Simulation summary

H interstitial near the amorphous HfO2/amorphous Al2O3 interface, site in a-HfO2 at 2.3 Å from interface no. 2, bound to 1 O in the +1 state and to 2 Hf in the -1 state by DFT-HSE06 (remark: one site in one model; its depth differs with its charge; this method missed its lab check) => (+1/-1) charge transition level above the a-HfO2 VBM 3.78 eV, trap level (+1/-1) below EC of a-HfO2 1.77 eV, (+1/-1) charge transition level above the a-Al2O3 VBM 3.53 eV, trap level (+1/-1) below EC of a-Al2O3 1.91 eV
Ti_Hf point defect close to the interface of amorphous HfO2 on amorphous SiO2, interface 2, depth 0.4 Å into a-HfO2, 7 oxygen neighbors by TASK (remark: one site in one model; the glass itself may hold the carrier; includes a wider rearrangement of the stack; not converged with the cell's size; the same calculation in HSE06 missed its lab check) => (-3/-4) charge transition level above the a-HfO2 VBM 4.65 eV